Calculated properties

ScInN2 (R3m) by PBEsol (remark: doubtful) → hole eff. mass (directional harmonic avg.) 0.934 mₑ
Cs2LiSb (F-43m) by PBEsol → hole eff. mass (directional harmonic avg.) 0.710 mₑ
ordered Sn0.5Ge0.5S2 (I-4) by r2SCAN (remark: doubtful) → hole eff. mass (directional harmonic avg.) 0.672 mₑ
Mg2NiO3 (Immm) by r2SCAN+rVV10 (remark: doubtful) → hole eff. mass (directional harmonic avg.) 2.073 mₑ